Simulation summary

AgZn₂GaTe₄ in No. 121 by PBEsol (remark: without LO-TO splitting) → highest-frequency Γ mode without LO–TO splitting 205 cm-1